DFT results

| Compound | Space group | Case | Functional | Remark | Surface energy [J/m²] |
|---|---|---|---|---|---|
| CaAu2AgAl2(11-20) | P-3m1, #164 | slab thickness = 8.9 Å | TM | doubtful: it includes the strain energy of another functional's geometry | 1.24 |